CeMg₂Si₂ (space group No. 123)
functional: optB88-vdW+U
net magnetic moment: 0.10 μB per atom

Mo₉W (space group No. 123), (101) slab, slab thickness = 9.2 Å
functional: r2SCAN+SOC
work function: 3.77 eV

Al2B4N5As (space group Cm), neutral Al vacancy (site 2 of 2), 24-atom cell, from the pure elements
functional: vdW-DF
remark: doubtful: it includes the strain energy of another functional's geometry
formation energy: 4.60 eV

Al₅CuTi (space group No. 160), neutral Cu-on-Al antisite (CuAl) (site 1 of 5), 28 atoms per supercell, pure elements as reference
functional: optB88-vdW
remark: doubtful: it includes the strain energy of another functional's geometry
formation energy: -0.13 eV

AlCoMn₂ (space group No. 216), Li-on-Mn substitution (LiMn) (next to 4 Co and 4 Mn), 1 in every 16 substituted
functional: DFT (r2SCAN)
lattice constant a: 5.877 Å
mean distance from the doped site to its 8 nearest neighbours: 2.471 Å
change in volume per atom: -1.590 %

Zn₂Cd₃SSe₄ (space group No. 160), (112̄0) slab, slab thickness = 6.2 Å
functional: MACE-MPA-0+D3(BJ) (machine-learned potential)
surface energy: 0.49 J/m²

lambda-manganese dioxide, (001) slab, slab thickness = 4.0 Å
functional: DFT-PBEsol
remark: not the ground state
work function: 5.45 eV
measured: MnO2 (β, P42/mnm): work function 5.38 eV (pyrolytic, n-type, high vacuum after heat treatment)

Na₂K₃I₅ (space group No. 71), (010) slab, slab thickness = 3.4 Å
functional: DFT-PBEsol
ionization potential: 5.72 eV

KLiZnTe2 (space group I-4m2), neutral Te-on-Zn antisite, 25-atom cell
functional: DFT (r2SCAN)
calculated widest gap near the Fermi level: 1.006 eV
calculated gap between filled and empty levels: 1.006 eV

Li5ZnCu (space group C2)
functional: DFT (r2SCAN)
density: 2.550 g/cm³
mean distance from Zn to its 12 nearest neighbours: 2.777 Å

vanadium diselenide (space group No. 12)
functional: DFT (LDA)
calculated band gap: 0.00 eV

Rh₄Co₄Ru (space group No. 8)
functional: DFT-PBEsol
mean distance from Rh to its 12 nearest neighbours: 2.587 Å
mean distance from Co to its 12 nearest neighbours: 2.572 Å

Ga₂Ni₉Mo (space group No. 123)
functional: r2SCAN+rVV10
density of states within about 0.4 eV of the Fermi level: 0.675 states/eV per atom

lonsdaleite germanium, Ru substitutional (RuGe), 1 in every 48 substituted
functional: DFT (r2SCAN)
substitution energy: 1.13 eV

NiMo₃Nb₄ (space group No. 47)
functional: DFT (r2SCAN)
density of states within about 0.4 eV of the Fermi level: 0.799 states/eV per atom

double perovskite RuNiLa₂O₆, (010) slab, slab thickness = 5.6 Å
functional: DFT-PBEsol
largest spin moment on one atom: 0.844 μB